## a (001) superlattice of anatase TiO2 and HfO2, 5 and 1 cation planes in turn, stress-free, space group C2221, the ideal anatase cell's axes a ≤ b, single domain at 0 K and fixed strain
LDA results
remark: the same calculation in r2SCAN+rVV10 missed its lab check; functionals disagree on whether it's polar
lowest principal static dielectric constant: 21.6
principal static dielectric constant ε_2 (ε_1 ≤ ε_2 ≤ ε_3): 85.0
static dielectric constant κ along the highest-permittivity principal axis: 86.0

## perovskite superlattice with SrTiO₃ and SrHfO₃ layered parallel to the (001) plane, 1 and 3 cation planes in turn, stress-free, space group Pc, pseudocubic axes a ≤ b, single domain at 0 K and fixed strain
r2SCAN+rVV10 with PBEsol's Born charges and ε∞ results
remark: not checked against measurements; the cell is polar, so this may be a frozen ferroelectric's response; omits the quantum motion that keeps real SrTiO3 non-polar
lowest principal static dielectric constant: 28.3
principal static dielectric constant ε_2 (ε_1 ≤ ε_2 ≤ ε_3): 29.1
static dielectric constant κ along the highest-permittivity principal axis: 35.7

## a (100) superlattice of anatase TiO2 and ZrO2, 2 and 2 cation planes in turn, stress-free, space group Pc, the ideal anatase cell's axes, single domain at 0 K and fixed strain
LDA results
remark: the same calculation in r2SCAN+rVV10 missed its lab check; its symmetry isn't settled
lowest principal static dielectric constant: 21.9
principal static dielectric constant ε_2 (ε_1 ≤ ε_2 ≤ ε_3): 25.8
static dielectric constant κ along the highest-permittivity principal axis: 73.6

## perovskite SrTiO₃ with 1 Sr replaced by Na and 1 Ti by Nb in a supercell of 8 formula units, one quasi-random cell, stress-free, space group Cm, pseudocubic axes a ≤ b ≤ c, single domain at 0 K and fixed strain
r2SCAN+rVV10 with PBEsol's Born charges and ε∞ results
remark: this method missed its lab check; a very soft mode makes the permittivity uncertain along one axis; the cell is polar, so this may be a frozen ferroelectric's response; its force constants are noisier than usual; omits the quantum motion that keeps real SrTiO3 non-polar
lowest principal static dielectric constant: 90.0
principal static dielectric constant ε_2 (ε_1 ≤ ε_2 ≤ ε_3): 127
static dielectric constant κ along the highest-permittivity principal axis: 193

## perovskite SrZrO₃ with 1 Zr replaced by Nb and 1 O by N in a supercell of 8 formula units, lowest arrangement found, stress-free, space group P1, pseudocubic axes a ≤ b ≤ c, single domain at 0 K and fixed strain
PBEsol results
remark: the same calculation in r2SCAN+rVV10 missed its lab check; the cell is polar, so this may be a frozen ferroelectric's response
lowest principal static dielectric constant: 36.2
principal static dielectric constant ε_2 (ε_1 ≤ ε_2 ≤ ε_3): 42.1
static dielectric constant κ along the highest-permittivity principal axis: 47.1

## perovskite BaTiO₃ with 2 Ba replaced by Ca and 2 Ti by Zr in a supercell of 8 formula units, one quasi-random cell, stress-free, space group Cm, pseudocubic axes a ≤ b ≤ c, single domain at 0 K and fixed strain
LDA results
remark: the same calculation in r2SCAN+rVV10 missed its lab check; functionals disagree over twofold along one direction; the cell is polar, so this may be a frozen ferroelectric's response
lowest principal static dielectric constant: 25.2
principal static dielectric constant ε_2 (ε_1 ≤ ε_2 ≤ ε_3): 167
static dielectric constant κ along the highest-permittivity principal axis: 176

## perovskite SrZrO₃:Hf (6 Hf_Zr per 8 f.u.), one quasi-random cell, stress-free, space group P21/m, pseudocubic axes a ≤ b ≤ c, single domain at 0 K and fixed strain
LDA results
remark: the same calculation in r2SCAN+rVV10 missed its lab check
lowest principal static dielectric constant: 26.8
principal static dielectric constant ε_2 (ε_1 ≤ ε_2 ≤ ε_3): 29.6
static dielectric constant κ along the highest-permittivity principal axis: 30.6

## perovskite CaTiO₃ with 1 Ca replaced by La and 1 Ti by Sc in a supercell of 8 formula units, one quasi-random cell, stress-free, space group P1, pseudocubic axes a ≤ b ≤ c, single domain at 0 K and fixed strain
r2SCAN+rVV10 with PBEsol's Born charges and ε∞ results
remark: this method missed its lab check; the perovskite cell's tilts and polarity may come from its cation order; a very soft mode makes the permittivity uncertain along one axis; functionals disagree on how polar it is; the cell is polar, so this may be a frozen ferroelectric's response; r2SCAN+rVV10 overestimates undoped CaTiO3's permittivity
lowest principal static dielectric constant: 133
principal static dielectric constant ε_2 (ε_1 ≤ ε_2 ≤ ε_3): 177
static dielectric constant κ along the highest-permittivity principal axis: 650